Calculated properties

Al substituting for W in TaWSe2Te2 [P-6m2] (1 in 4) was studied in rev-vdW-DF2, where its density of states within about 0.4 eV of the Fermi energy equals 0.593 states/eV per atom.
Within DFT (PBEsol), the (010) surface plane of GeP2Si [Cm, #8] (d_slab = 3.5 Å) is found to have a surface energy of 0.68 J/m².
The (110) surface plane of Al2CuNi [P4/mmm, #123] (d_slab = 4.1 Å) was studied in DFT (PBE), where its electron work function equals 4.63 eV.
The (110) surface of Mo [Im-3m] (4.5 Å film) was studied in DFT (PBE), where its surface energy equals 2.73 J/m². When Mo (bcc, Im-3m) is measured, the mean surface energy is 2.2 J/m².
Neutral hydrogen at an interstitial site in PdS6Ta2 [C2/m, #12] (cell size N_atoms = 27) was studied in r2SCAN+rVV10, where its density of states within about 0.4 eV of the Fermi energy equals 0.150 states/eV per atom.
The (11-20) surface plane of AlN3ScY [P3m1, #156] (d_slab = 9.6 Å) was studied in DFT-LDA (remark: doubtful: it includes the strain energy of another functional's geometry), where its surface energy equals 2.20 J/m².
The (100) surface plane of Ag2CoCu [Ama2, #40] (d_slab = 6.5 Å) was studied in DFT (PBEsol), where its electron work function equals 4.76 eV.
AlInO5P [P1, #1] was studied in DFT (PBEsol), where its mixing energy relative to In2PO5 and Al2PO5 in the P-1 structure equals -24.08 meV per atom.